DFT results

We ran HSE06 ΔSCF on a Si atom (bonded to 3 Si at 2.28 to 2.35 Å; 0.0 Å from the defect's centre; 1.2 Å into the Si from the interface) at a Si dangling bond (backed by three Si, a centre of the Pb family) (charge -1; 1.2 Å into the Si from the interface) in a stack of SiO$_{2}$ on (001) silicon (model 2) (remark: atoms' shifts narrowly missed their lab check; one small model of the interface; the frozen core made Si's shifts 12% too large in test molecules) and found that its ΔBE(Si 2p) vs. the interior mean of defect-free Si is -1.53 eV.